Calculated properties

1. cubic ZrAl7 (Fm-3m, No. 225): PBEsol phonon-limited resistivity at 300 K 18 μΩ cm
2. Co4Al2InGe (Pmmm): HSE06 net moment 0.4 μB/atom
3. monoclinic TiS2Br2 (C2/m, No. 12): rVV10 volume 24 Å³/atom
4. cubic FeIrRhGe (F-43m, No. 216): r2SCAN (remark: doubtful; without LO-TO splitting) top optical phonon 221 cm-1